At the HSE06 level, a Ga dangling bond (backed by three N) after Br addition, near the interface of Si3N4 on the polar faces of GaN (depth 0.6 Å in the GaN, Ga-polar (0001) face against Si3N4, interface 1) (remark: one site in one model; shallow levels aren't counted; a lower structure may be missing; the passivant also bonds to other atoms; the carrier is trapped on other atoms nearby) shows a most stable defect charge state with the Fermi energy at the valence-band maximum of GaN of 1 e and a lowest-energy charge state with the Fermi level at the GaN CBM of 0.00 e.